crystal, symmetry, functional, atomic volume [Å³/atom]
Ni9Rh3SnSb8Te7, No. 156, r2SCAN meta-GGA, 21